Calculated properties

amorphous InGaZnO4, O atom (bonded to 2 In and 1 Ga; 3.50 Å from the defect) at an O vacancy holding one H (charge -1; as H on metal; the missing O was bonded to 3 In and 1 Zn; nearest metals In at 1.7 Å, Zn at 1.7 Å, In at 2.1 Å, In at 2.5 Å and Ga at 3.6 Å) | DFT-r2SCAN (remark: not checked against measurements; a learned potential made the glass; it may ionize in a larger cell; metals trap two of the electrons, and in HSE06 such forms are almost never as stable as charge +1; without the cell's charged background, about 0.2 eV higher per unit of positive charge; with the core hole its sign may differ) | initial-state O 1s core-level binding energy shift relative to the O average in the defect-free film -0.35 eV | O 1s binding energy shift in the initial-state approximation, relative to the same atom without the defect -0.19 eV
amorphous gallium zinc oxide with an atomic Ga:Zn ratio of 5:1, O atom (bonded to 2 Ga and 1 Zn; 2.60 Å from the defect) at an O vacancy holding two H (charge 0; as two H on metals; the missing O was bonded to 2 Ga and 1 Zn; nearest metals Ga at 1.7 Å, Ga at 1.9 Å, Zn at 2.0 Å, Ga at 3.0 Å and Ga at 3.2 Å) | DFT-r2SCAN (remark: not checked against measurements; a learned potential made the glass; with the core hole its sign may differ) | initial-state O 1s core-level binding energy shift relative to the O average in the defect-free film -0.49 eV | O 1s binding energy shift in the initial-state approximation, relative to the same atom without the defect -0.25 eV
amorphous indium gallium oxide with an atomic In:Ga ratio of 3:1, O atom (bonded to 2 In and 1 Ga; 2.86 Å from the defect) at an O vacancy (charge 0; the missing O was bonded to 4 In; nearest metals In at 1.7 Å, In at 2.3 Å, In at 2.6 Å, In at 2.7 Å and Ga at 2.9 Å) | DFT-r2SCAN (remark: not checked against measurements; a learned potential made the glass; it may ionize in a larger cell; with the core hole its sign may differ) | initial-state O 1s core-level binding energy shift relative to the O average in the defect-free film 0.40 eV | O 1s binding energy shift in the initial-state approximation, relative to the same atom without the defect 0.13 eV
amorphous In-Ga oxide (In:Ga = 1:2), O atom (bonded to 2 In and 1 Ga; 2.92 Å from the defect) at an O vacancy (charge +2; the missing O was bonded to 2 In and 1 Ga; nearest metals In at 2.2 Å, In at 2.3 Å, Ga at 2.8 Å, Ga at 3.3 Å and Ga at 3.5 Å) | DFT-r2SCAN (remark: not checked against measurements; a learned potential made the glass; includes a lasting rearrangement of the glass; without the cell's charged background, about 0.2 eV higher per unit of positive charge; with the core hole its sign may differ) | initial-state O 1s core-level binding energy shift relative to the O average in the defect-free film 0.00 eV | O 1s binding energy shift in the initial-state approximation, relative to the same atom without the defect 0.20 eV